CdSnAs2 [R-3m], (11-20) surface, 4.0 Å film
functional: DFT-PBEsol
surface energy: 0.40 J/m²

SnBiSbTe4 [R3m], sheet, 2 layers
functional: r²SCAN+rVV10
calculated band gap: 0.58 eV

CuSbPCl [P3m1], two-dimensional (2D) nanosheet, 2-layer
functional: PBE+D3(BJ)
mean distance to the nearest neighbour: 2.508 Å
height between the outermost atoms: 11.22 Å
mean spacing of the layers: 7.137 Å

ZnSiN2 (zinc silicon nitride) [P3m1], (11-20) facet, film 9.1 angstroms in thickness
functional: DFT-PBEsol
mean distance to the nearest neighbour: 1.763 Å
distance between the film's outermost nuclei: 8.269 Å
shortest distance between two atoms: 1.638 Å

RbNaClI (110) [P4mm], film 12.9 angstroms in thickness
functional: DFT-PBE
surface energy: 0.09 J/m²

W2GeSi3 [Amm2]
functional: DFT (r2SCAN)
volume: 13.8 Å³ per atom

Zr2GaBi (010) [Amm2], film 7.8 angstroms in thickness
functional: DFT-PBE
density of states within about 0.2 eV of the Fermi level: 1.043 states/eV per atom

BaNiS2 [P4/nmm]
functional: DFT (r2SCAN)
density of states within about 0.2 eV of the Fermi level: 0.382 states/eV per atom

InGaS2, sheet
functional: DFT-PBEsol
remark: doubtful: the cell and its end members may not have kept one structure
energy of mixing from InS and GaS as such sheets: 8.650 meV/atom

In2Al3P4As [Cm], substitutional Hf on the In site, substituted fraction x = 1/6
functional: revPBE
remark: doubtful: it includes the strain energy of another functional's geometry
substitution energy: 0.45 eV

SrCd2As2 [P-3m1], (10-11) surface, 3.4 Å film
functional: DFT-PBEsol
electron affinity: 3.19 eV

Sc3SbTe6, two-dimensional (2D) nanosheet
functional: DFT-PBEsol
ionization potential: 5.46 eV

Ru2GeSi (001) [P21], film 14.3 angstroms in thickness
functional: optB86b-vdW
remark: doubtful: it includes the strain energy of another functional's geometry
surface energy: 2.42 J/m²

Bi3SbSe3Te3 [Cm]
functional: PET-MAD-S 1.6+D3(BJ) (machine-learned potential)
shear modulus (Hill average): 17.75 GPa
Young's modulus (Hill average): 44.93 GPa
highest zone-centre vibration of the computed cell: 178.2 cm⁻¹
energy of mixing from Sb4Se3Te3 and Bi4Se3Te3 in the C2/m structure: -2.005 meV/atom
Poisson's ratio (Hill average): 0.266

rock-salt InP [Fm-3m], (001) surface, 16.4 Å film
functional: LDA (VWN)
density of states within about 0.2 eV of the Fermi level: 0.585 states/eV per atom

SnSi3C4 [P-43m]
functional: HSE06+D3(BJ)
calculated widest gap near the Fermi level: 2.481 eV
calculated gap between filled and empty levels: 2.481 eV